Calculations on Si-site Co in zinc-blende SiGe (an ordered alloy, charge -1, spin 1, about Cs symmetry, nucleus: Si with 4 Ge at 2.39 to 2.41 Å, 3.96 Å from the atom with the most spin) with DD-PBE0 on HSE06 geometries (remark: the isotropic part lacks core polarization) yield an isotropic hyperfine interaction with the ²⁹Si nucleus of -9.22 MHz and an anisotropic ²⁹Si hyperfine constant b (A∥ = a + 2b) of -1.21 MHz.
With PBE0-D3(BJ) on r2SCAN+rVV10 geometries, we obtain for the reaction Al-N + H2 → Al-H + H-N of one molecule with one Al-N bond in amorphous-phase Al₃O₃N (one site selected for low TS energy, d(Al–N) = 1.92 Å, attacked Al with 1 O and 3 N neighbors, leaving N with 4 Al, ∠Al–N–Al = 101°, 106°, 133° from the attacked bond) (remark: barely checked against measurements; a learned potential made the glass; other bonds change too; probably about 0.2 eV too low, to judge by coupled cluster on molecules; the search is unsure in glasses with a metal) an energy of the transition state with respect to the separated reactants (free molecule and glass) of 1.35 eV and a ΔE‡ relative to the molecule's lowest minimum beside the bond of 0.80 eV.